Calculated properties

Formula & Symmetry & System & Method & Remark & Surface formation energy [J/m^2] \\
\hline
SnPtO4 & Cmmm & (100) surface, 13.1 Å film & LDA & doubtful: it includes the strain energy of another functional's geometry & 1.81 \\
Ge2STe & P21/m & (100) surface, 17.3 Å film & LAK & doubtful: it includes the strain energy of another functional's geometry & 0.02 \\
Ag2 Si1 Te3(010) & Cmc2₁, orthorhombic & 11.4 Å film & PET-OMat-S (machine-learned potential) & - & 0.15 \\
hexagonal RhB(101̄0) & - & 8.7 Å film & LDA & doubtful: it includes the strain energy of another functional's geometry & 2.91 \\
Cr4 Ga1(110) & I4/m, tetragonal & 9.0 Å film & r2SCAN & - & 3.58 \\
LuBiO2 & R-3m & (11-20) surface, 3.4 Å film & MACE-MPA-0 (machine-learned potential) & - & 0.96 \\
Ag1 Cs2 Nb1 S4(010) & Fddd, orthorhombic & 7.0 Å film & PET-MAD-S 1.6+D3(BJ) (machine-learned potential) & - & 0.30 \\
KCO2H & Cmcm & (100) surface, 11.7 Å film & r2SCAN & - & 0.32 \\
Cu1 Sb1 Sn1(110) & F4̄3m, cubic & 6.9 Å film & PBEsol & - & 0.52 \\
ScHf2Si2 & P4/mbm & (100) surface, 3.5 Å film & MACE-MPA-0 (machine-learned potential) & - & 2.08 \\
C1 Si2(110) & I4₁/amd, tetragonal & 5.7 Å film & PBEsol & doubtful: the reference from which the result counts may be unsound & 2.18 \\
Cd2HgSSe2 & P3m1 & (11-20) surface, 4.3 Å film & r2SCAN & - & 0.27 \\
K1 O3 Tc1(001) & P2₁/m, monoclinic & 19.6 Å film & HISS & doubtful: it includes the strain energy of another functional's geometry & 0.15 \\
HT-TiPtGe(010) & Pnma, orthorhombic & 7.7 Å film & LDA & doubtful: it includes the strain energy of another functional's geometry & 2.27 \\
In2 P4 Sr3(001) & Pnnm, orthorhombic & 8.6 Å film & r2SCAN+D4 & - & 0.94 \\
paramontroseite VO2 & Pnma & (100) surface, 18.5 Å film & PBEsol & - & 0.47 \\
Au3 Cu2 Pd3(100) & Immm, orthorhombic & 9.8 Å film & HSE12 & doubtful: it includes the strain energy of another functional's geometry & 1.38 \\
Al1 Ni2 V1(110) & P4/mmm, tetragonal & 7.5 Å film & HSE06 & doubtful: it includes the strain energy of another functional's geometry & 2.02 \\
Al4 Ga1 Pt1(110) & I4₁/amd, tetragonal & 10.5 Å film & r2SCAN+SOC & - & 1.36 \\
V7Ru & I4/mmm & (100) surface, 4.2 Å film & r2SCAN & - & 2.89 \\
alpha-B(101̄1) & R3̄m, rhombohedral & 4.0 Å film & LDA & - & 2.60 \\
Y2Rh3Si & P63/mmc & (10-10) surface, 9.5 Å film & optB88-vdW & doubtful: it includes the strain energy of another functional's geometry & 1.85 \\
In2GaAs2Sb & I-4m2 & (100) surface, 4.3 Å film & vdW-DF2 & doubtful: it includes the strain energy of another functional's geometry & 0.33 \\
half-Heusler ScNiSb(110) & - & 6.4 Å film & r2SCAN & - & 1.52 \\